- Hf2Ti6SiGe3 (space group #5): DFT (r2SCAN) formation energy -0.65 eV atom⁻¹
- Cu2Ge (space group #189): r2SCAN+rVV10 (remark: doubtful: it includes the strain energy of another functional's geometry) formation energy 0.19 eV atom⁻¹
- cubic indium nitride: PBEsol+D3(BJ) formation energy -0.19 eV atom⁻¹; vs lab value: InN (P63mc): formation enthalpy = -4.8 kcal/mol (298 K)
- PtCo8 (space group #139): PET-OMat-S (machine-learned potential) formation energy -0.01 eV atom⁻¹
- MnAu7 (space group I4/mmm): SevenNet-l3i5 (machine-learned potential) formation energy 0.03 eV atom⁻¹
- Ti2HgBr4 (space group C2/m): TM (remark: doubtful: it includes the strain energy of another functional's geometry) formation energy -1.12 eV atom⁻¹
- BaCaSbH (space group #186): hybrid DFT (HSE06) formation energy -0.93 eV atom⁻¹
- CsAu2Br3 (space group #63): DFT-PBEsol formation energy -0.66 eV atom⁻¹
- SrCaBi4O8 (space group #8): DFT (r2SCAN) (remark: doubtful: it includes the strain energy of another functional's geometry) formation energy -1.88 eV atom⁻¹
- Pd3Zn8 (space group #12): PET-OMat-S (machine-learned potential) formation energy -0.37 eV atom⁻¹
- CdSn4Se5 (space group #139): PET-OMat-S (machine-learned potential) formation energy -0.44 eV atom⁻¹
- Zr2FeN (space group #194): PET-OMat-S (machine-learned potential) formation energy -0.79 eV atom⁻¹